1. CaSO (No. 44): LDA (remark: doubtful: the cell and its end members may not have kept one structure) energy of mixing from CaO2 and CaS2 in the Immm structure -88.23 meV/atom
2. Ca3S5O (No. 44): HSE06 (remark: doubtful: the cell and its end members may not have kept one structure) energy of mixing from CaO2 and CaS2 in the Immm structure -10.53 meV/atom